With optB86b-vdW, we obtain for the (0001) face of alpha-quartz germanium dioxide (film thickness 5.8 Å) a CBM depth below vacuum of 6.5 eV.

Calculations on the (11-20) surface of ScGaN2 [P3m1] (5.1 Å film) with PBE yield a CBM depth below vacuum of 2.9 eV.

Calculations on a sheet of trigonal ordered GaSe0.5S0.5 [#156] (1-layer-thick film) with HSE06@PBE yield a computed direct gap Eg,dir of 3.200 eV.

Calculations on a neutral Ag vacancy in LiAgTa2O6 [R3] (40-atom cell, from the pure elements) with PBEsol yield a formation energy E_f of 0.4 eV.

With PBE, we obtain for aluminum-site cobalt in trigonal WAlN2 [#156] (11.1% Co-doped) a DOS within ~0.4 eV of EF of 0.479 states/eV per atom.

Calculations on the (10-10) face of rhombohedral AgLiCl2 [#166] (film thickness 4.3 Å) with PBE yield a computed electronic band gap of 1.5 eV.

Calculations on tetragonal Hf2ZrTiO8 [#111] with PBEsol yield a mean clamped-ion dielectric constant of 5.649, a mean long-wavelength refractive index of 2.377 and a birefringence (ne − no) of 0.000.

With PET-MAD-S 1.6 (machine-learned potential), we obtain for the (010) surface of MgZnO2 [Cm] (5.0 Å film) a surface energy γ of 1.4 J/m^2.

With LDA, we obtain for In substituting for Zn in Be4PdZn [F-43m] (1 in 4) a DOS within ~0.4 eV of EF of 0.145 states/eV per atom.

Calculations on the (110) face of B2 MnRh (film thickness 12.7 Å) with PBEsol yield a net spin moment of 2.0 μ_B/atom.

With PBEsol, we obtain for orthorhombic Cs3Rb3Cl3IBr2 [#35] an avg. distance from I to its 14 NNs of 3.867 Å.

With PBE, we obtain for monoclinic AgAl3 [#12] a cell length a of 9.532 Å, a unit-cell parameter b of 2.959 Å and a lattice parameter c of 4.838 Å.

With r2SCAN, we obtain for copper-site cadmium in rhombohedral Pt3CuAl4 [#146] (1 out of 4) a cell length a of 6.895 Å, a lattice parameter c of 8.467 Å, a ⟨d⟩ from the doped site to its 7 NNs of 2.744 Å and a volume change per atom of 1.874 %.

Calculations on the (010) face of MnP-type platinum silicide (film thickness 7.3 Å) with AM05 yield a surface energy γ of 1.8 J/m^2.

Calculations on the (11-20) surface of InGaNAs [P3m1] (5.7 Å film) with PBE yield a surface energy γ of 0.6 J/m^2.

When SnS2 (P-3m1) is measured, the ionisation energy is 6.44 eV (single crystal, 300 K, slight surface contamination, possible band bending, XPS). Calculations on a sheet of 4H-SnS2 [P63mc] (1 layer) with rSCAN yield a VBM depth below vacuum of 7.2 eV.